Computed values

rearranged fluorinated (-111)-oriented monoclinic ZrO2 surface with F, after adsorption of 0.8 × 10¹⁴ HF molecules/cm², 1.33 nm² cell by r²SCAN+rVV10 (remark: a rebuilt layer, which a real surface needn't reach; from a provisional projection) => average O-Zr back-bond ICOHP before surface modification (bonds that stay intact, surface O that receives 1 added H) -4.63 eV, ⟨ICOHP⟩ of intact O–Zr backbonds, after modification, surface O with 1 added H -3.05 eV